Calculated properties

Compound, Symmetry, System, Functional, Result
Hg6MgSe5Te2, "R3m, #160", ε_biax = -2.4% in the (0001) plane, vdW-DF-cx, elastic strain energy 7.825 meV per atom; mean in-plane stress σ∥ (positive = tensile) -1.681 GPa
ordered Cd0.2Hg0.8Se0.6Te0.4, "Imm2, #44", "+1.6% biaxial strain in (001), no Poisson relaxation", Stillinger-Weber (force field), elastic strain energy 4.892 meV per atom; mean in-plane stress σ∥ (positive = tensile) 1.577 GPa
CsCl-type HK, -, ε_biax = -2.4% in the (001) plane, PET-OMat-S+D3(BJ) (machine-learned potential), elastic strain energy 3.923 meV per atom; mean in-plane stress σ∥ (positive = tensile) -1.499 GPa
InTe, "R3m, #160", ε_biax = -3% in the (0001) plane, rev-vdW-DF2, elastic strain energy 12.86 meV per atom; mean in-plane stress σ∥ (positive = tensile) -1.932 GPa
InGaBi2S2, Cm, +3.38% shear strain between [001] and [010], r2SCAN+D3(BJ), elastic strain energy 1.912 meV per atom; σ_shear 0.634 GPa
O8SnSrV2, "P-3m1, #164", ε_biax = -4.5% in the (11-20) plane, DFT (PBEsol), elastic strain energy 22.96 meV per atom; mean in-plane stress σ∥ (positive = tensile) -5.360 GPa
ordered BaZr0.5Ti0.5O3, "Fm-3m, #225", "+1.5% strain along the [111] axis, no transverse cell relaxation", MACE-MPA-0 (machine-learned potential), elastic strain energy 2.673 meV per atom; longitudinal stress in uniaxial tension (+) or compression (−) 3.962 GPa
ordered Mg0.2Hg0.8Se0.8Te0.2, "I-4m2, #119", ε_biax = +2.4% in the (001) plane, PET-OMat-S (machine-learned potential), elastic strain energy 4.061 meV per atom; mean in-plane stress σ∥ (positive = tensile) 0.855 GPa
Ca4AsSbO, I4mm, +0.8% biaxial strain in the (100) plane, MACE-MPA-0 (machine-learned potential), elastic strain energy 0.930 meV per atom; mean in-plane stress σ∥ (positive = tensile) 0.741 GPa
InAlP2, P3m1, -1.5% biaxial strain in the (0001) plane, PBEsol+D3(BJ), elastic strain energy 5.285 meV per atom; mean in-plane stress σ∥ (positive = tensile) -2.549 GPa
B4 MgSe, -, ε_biax = -1% in the (0001) plane, r2SCAN+D3(BJ)-ATM, elastic strain energy 1.407 meV per atom; mean in-plane stress σ∥ (positive = tensile) -0.873 GPa
Bi2CaMg2, "P-3m1, #164", ε_biax = -0.75% in the (0001) plane, r2SCAN meta-GGA, elastic strain energy 1.019 meV per atom; mean in-plane stress σ∥ (positive = tensile) -0.710 GPa
tetragonal C2Sr, "I4/mmm, #139", ε_biax = +0.5% in the (100) plane, DFT (PBEsol), elastic strain energy 0.380 meV per atom; mean in-plane stress σ∥ (positive = tensile) 0.702 GPa
Mg2Cd3S3Se2, R3m, +1.5% biaxial strain in the (0001) plane, PET-MAD-S 1.6+D3(BJ) (machine-learned potential), elastic strain energy 3.370 meV per atom; mean in-plane stress σ∥ (positive = tensile) 1.398 GPa
geikielite (MgO3Ti), "R-3, #148", -3% axial strain in the [0001] direction, DFT (PBEsol), elastic strain energy 7.052 meV per atom; longitudinal stress in uniaxial tension (+) or compression (−) -7.070 GPa
ordered Ge0.5Si2.5N4, "F-43m, #216", +1.6% axial strain in the [111] direction, DFT (PBEsol), elastic strain energy 4.620 meV per atom; longitudinal stress in uniaxial tension (+) or compression (−) 10.76 GPa